Simulation summary

With r2SCANh, we obtain for rhombohedral Sr₂AuP (strontium gold phosphide) (R3m) a calculated direct band gap of 1.124 eV.
Calculations on monoclinic SrRu₂S₄O₂ (C2) (under biaxial strain of -1% in the (001) plane) with r2SCAN+SOC yield a density of states within about 0.2 eV of the Fermi energy of 0.506 states/eV per atom, an E(ε) − E(0) of 1.994 meV/atom and a direction-averaged in-plane stress σip (positive for tension) of -1.681 GPa.
With PBEsol, we obtain for tetragonal Sc₃Ni₂Zn intermetallic (P4/mmm) (under biaxial strain of -2.4% in the (100) plane) a volume of 15.8 A^3/atom.
Calculations on MgHfO3 (R3c) with HISS yield a calculated bandgap energy of 7.94 eV.
With HSE06, we obtain for HfZrZn2 (Fm-3m) a density of states within about 0.2 eV of the Fermi energy of 0.245 states/eV per atom and an avg. Fermi velocity vF of 3.344 10⁵ m/s.
With LDA, we obtain for hexagonal WPt₅ intermetallic (P6̄2m) (remark: doubtful: it includes the strain energy of another functional's geometry) a formation enthalpy of -0.20 eV/atom.
Calculations on triclinic AgZnGaTe₃ (silver zinc gallium telluride) (P1) with r2SCAN yield a volume of 30.0 A^3/atom.
With PBEsol, we obtain for tetragonal FePtNi intermetallic (I4mm) (under biaxial strain of +1.6% in the (110) plane) (remark: without LO-TO splitting) an ω_max(Γ) of 277 cm-1.
With LDA, we obtain for tetragonal YAu₅As (yttrium gold arsenide) (P4/mmm) a density of states within about 0.2 eV of the Fermi energy of 0.425 states/eV per atom.
Calculations on BaLaCuS2Se (Cmcm) with vdW-DF2 yield an electron effective mass of 0.89 m_e.
With PBEsol, we obtain for BaRuNiAs2 (I-4m2) a volume of 19.9 A^3/atom.
Calculations on MgSe (P42/mnm) with r2SCAN yield an εs of 6.5.